Simulation summary

formula & space group & case & method & remark & result \\
\hline
InAl$_{3}$As$_{4}$ & P$\bar{4}$3m, no. 215 & Cr$_{\mathrm{In}}$, alloy with ordered site occupancies & r²SCAN with HSE06 band edges & such peaks were too low in GaN; this method missed its lab check on levels & E$_{em}$ (radiative h⁺ capture, initial charge -1) 1.05 eV \\
corundum-type Ga$_{2}$O$_{3}$ & - & Li$_{\mathrm{Ga}}$ & r²SCAN with HSE06 band edges + a polaron self-interaction correction & such peaks were too low in GaN & PL peak position for radiative electron capture by the -1 charge state 1.76 eV \\
Pb2ZrTiO6 & R3m & Pd on Pb's site, on the 3a site with 9 O neighbours at a mean 2.77 Å & r²SCAN with HSE06 band edges & a lower state may be missing; a charge may not be stable; such peaks were too low in GaN & E$_{em}$ (radiative h⁺ capture, initial charge -1) 1.18 eV \\
3R-MoS$_{2}$ & - & Be$_{\mathrm{Mo}}$ & r²SCAN+rVV10 with HSE06 band edges & a lower state may be missing; such peaks were too low in GaN & E$_{em}$ (radiative h⁺ capture, initial charge -2) 0.86 eV \\
MgZnSe2 & P-4m2 & Sn on Se's site, an ordered alloy & r²SCAN+rVV10 with HSE06 band edges & such peaks were too low in GaN & PL peak position for radiative electron capture by the +1 charge state 1.10 eV \\
MgZnO$_{2}$ & Pmc2$_{1}$, no. 26 & C$_{\mathrm{i}}$, alloy with ordered site occupancies & r²SCAN with HSE06 band edges & a lower state may be missing; a charge may not be stable; such peaks were too low in GaN & E$_{em}$ (radiative h⁺ capture, initial charge +1) 0.91 eV \\
cuprite (Cu$_{2}$O) & - & substitutional vanadium impurity at the copper site & r²SCAN with HSE06 band edges & a charge may not be stable; such peaks were too low in GaN; this method missed its lab check on levels & E$_{em}$ (radiative h⁺ capture, initial charge 0) 1.21 eV \\
wurtzite BeO & - & Ag$_{\mathrm{i}}$ & r²SCAN with HSE06 band edges & a lower state may be missing; the guest may have taken a host atom's site; the carriers may be the host's own; such peaks were too low in GaN & E$_{em}$ (radiative h⁺ capture, initial charge 0) 5.34 eV \\
cubic Sc$_{2}$O$_{3}$ & Ia$\bar{3}$, no. 206 & Co$_{\mathrm{Sc}}$, Wyckoff 8a site, 6-fold coordinated by O, mean neighbour distance 2.12 Å & r²SCAN with HSE06 band edges & such peaks were too low in GaN; this method missed its lab check on levels & PL peak position for radiative electron capture by the +1 charge state 3.46 eV \\
InAl$_{3}$P$_{4}$ & P$\bar{4}$3m, no. 215 & substitutional vanadium impurity at the indium site, alloy with ordered site occupancies & r²SCAN with HSE06 band edges & such peaks were too low in GaN; this method missed its lab check on levels & E$_{em}$ (radiative h⁺ capture, initial charge -1) 1.89 eV \\
luzonite Ga$_{3}$AlAs$_{4}$ & - & W$_{\mathrm{i}}$, alloy with ordered site occupancies & r²SCAN with HSE06 band edges & a lower state may be missing; such peaks were too low in GaN & E$_{em}$ (radiative h⁺ capture, initial charge 0) 0.74 eV \\
ScAl$_{7}$N$_{8}$ & Cm, no. 8 & Pd$_{\mathrm{Al}}$, chemically ordered alloy, 2a site, 4 N neighbors, mean bond length 1.91 Å & r²SCAN with HSE06 band edges & such peaks were too low in GaN & PL peak position for radiative electron capture by the 0 charge state 1.97 eV \\
Ga$_{3}$AlP$_{4}$ & P$\bar{4}$3m, no. 215 & W$_{\mathrm{Al}}$, alloy with ordered site occupancies & r²SCAN with HSE06 band edges & such peaks were too low in GaN & E$_{em}$ (radiative h⁺ capture, initial charge 0) 1.10 eV \\
Ga$_{7}$AlAs$_{8}$ & F$\bar{4}$3m, no. 216 & Cr$_{\mathrm{Ga}}$, chemically ordered alloy, 4a site, 4 As neighbors, mean bond length 2.46 Å & r²SCAN with HSE06 band edges & such peaks were too low in GaN; this method missed its lab check on levels & E$_{em}$ (radiative h⁺ capture, initial charge -1) 0.79 eV \\
tetragonal BaTiO$_{3}$ & - & Pd$_{\mathrm{Ti}}$ & r²SCAN with HSE06 band edges & the perfect host is probably unstable at 0 K; such peaks were too low in GaN & E$_{em}$ (radiative h⁺ capture, initial charge -1) 0.84 eV \\
2H-MoSe2 & P63/mmc & Ca on Mo's site & r²SCAN+rVV10 with HSE06 band edges & such peaks were too low in GaN & E$_{em}$ (radiative h⁺ capture, initial charge -2) 0.85 eV \\